Compound; Space group; System; Theory; Remark; Result
hydrogenated amorphous silicon carbon nitride (SiCN:H) with 39 at.% H (model composition Si36N22C28H54); -; reaction Si-CH3 + H2 → Si-H + CH4 of one molecule with one Si-CH3 bond, a single 1.85 Å bond, picked for its low product energy, between the attacked Si (bound to 2 N, 2 C) and the leaving C (bound to 3 H, 1 Si, angles to the bond 108°, 110°, 114°); PBE0-D3(BJ) on r2SCAN+rVV10 geometries; "barely checked against measurements; the glass is a bond-switching model; other bonds change too; probably about 0.2 eV too low, to judge by coupled cluster on molecules"; "transition-state energy (relative to the free gas and the empty glass) 2.75 eV; activation barrier (from the molecule's lowest state beside the bond) 2.84 eV"
zirconium(IV) silicate; #141; F_O, charge +1, atom: O with 1 Si at 1.59 Å and 2 Zr at 2.19 to 2.27 Å, 2.4 Å from the defect; r2SCAN ΔSCF; such values missed their lab check; "core-level O 1s binding-energy shift (relative to the perfect crystal) 0.82 eV; initial-state part of the O 1s shift (relative to the perfect crystal) 0.68 eV; final-state (screening) part of the O 1s shift (relative to the perfect crystal) 0.14 eV"